With SevenNet-l3i5+D3(BJ) (machine-learned potential), we obtain for trigonal CaMg<sub>5</sub>P<sub>4</sub> in #164 a C44 of 33.41 GPa, a VRH Poisson's ratio of 0.334, a longitudinal sound velocity v<sub>l</sub> (polycrystalline) of 6.630 km/s, a S-wave velocity of the polycrystalline material of 3.313 km/s and a Debye temperature from elastic constants of 408.9 K. With mBEEF, we obtain for monoclinic Cu<sub>2</sub>HgSnS<sub>2</sub>Te<sub>2</sub> in #5 (remark: doubtful: so small a gap may close between the k-points) a calculated bandgap of 0.02 eV. Calculations on orthorhombic ordered Sr<sub>0.5</sub>Ca<sub>0.5</sub>Cd in #38 with PET-OMat-S (machine-learned potential) yield a ΔE<sub>f</sub> of -0.30 eV/atom. Calculations on tetragonal TaRh in #123 (in the TaPt lattice) with PET-OMAD-S (machine-learned potential) yield a min. optical phonon freq. at Γ (imag. as negative) of 122.3 cm⁻¹. Calculations on SrZrCu2Zn2 in P-3m1 (on the lattice of SrZrPt2Zn2) with PBEsol yield an e-ph resistivity at 300 K (I ∥ ab) of 23.93 μΩ-cm, a 300 K lattice-scattering resistivity along c of 161.5 μΩ-cm, a λ<sub>ep</sub> of 0.476 and a conduction-electron mean free path at 300 K of 4.579 nm. Calculations on monoclinic CaPdCl<sub>5</sub> in #15 with HSE06 yield a ΔE<sub>f</sub> of -1.35 eV/atom. Calculations on CdHg3Te4 in Amm2 with LDA yield a calculated bandgap of 0.00 eV. Calculations on hexagonal RbAlPH in #186 with r2SCAN+D3(BJ) (remark: doubtful: it includes the strain energy of another functional's geometry) yield a ΔE<sub>f</sub> of -0.60 eV/atom. With rVV10, we obtain for monoclinic ordered Pb<sub>2</sub>MgS<sub>1.5</sub>Se<sub>1.5</sub> in #12 (remark: doubtful: it includes the strain energy of another functional's geometry) a ΔE<sub>f</sub> of -0.84 eV/atom. Calculations on tetragonal Ca<sub>2</sub>Ir<sub>2</sub>ZnSi in #99 with PET-MAD-S 1.6 (machine-learned potential) yield a mean atomic volume of 20.9 Å3/atom. With optB88-vdW, we obtain for rhombohedral Y<sub>2</sub>GaTe in #166 an electronic density of states near the Fermi level (within about 0.2 eV) of 0.460 states/eV per atom and a Fermi-surface average of v<sub>F</sub> of 4.756 10⁵ m/s. Calculations on monoclinic ordered Cs<sub>0.5</sub>Rb<sub>0.5</sub>TlHgS<sub>2</sub> in #3 with LDA (remark: doubtful: it includes the strain energy of another functional's geometry) yield an energy of mixing ΔE<sub>mix</sub> (reference states: CsTlHgS<sub>2</sub> and RbTlHgS<sub>2</sub>, both in space group P2/c) of 1.554 meV atom⁻¹. Calculations on cubic CuSnBi in #216 with TASK yield a calculated bandgap of 0.00 eV. With WC, we obtain for monoclinic ordered Zr<sub>0.25</sub>Ti<sub>0.75</sub>Si in #6 an electronic density of states near the Fermi level (within about 0.2 eV) of 0.306 states/eV per atom. With PBEsol, we obtain for In6GaSb7 in R3m (remark: metallic, and in good metals electrons carry most of the heat; the lattice part leaves out scattering by electrons, so may be too high) a min. optical phonon freq. at Γ (imag. as negative) of 20.06 cm⁻¹, a lattice thermal conductivity (κ<sub>xx</sub> + κ<sub>yy</sub> + κ<sub>zz</sub>)/3 at 300 K of 8.738 W/m-K, a κ<sub>ph</sub>(300 K) perpendicular to the c axis of 9.043 W/m-K, a phonon thermal conductivity along the c-axis at 300 K of 8.130 W/m-K and a Tr(κ<sub>L</sub>)/3 at 300 K with zero isotopic mass variance of 8.783 W/m-K. With r2SCAN, we obtain for tetragonal Mg<sub>2</sub>Ru<sub>2</sub>P in #127 a ΔE<sub>f</sub> of -0.47 eV/atom.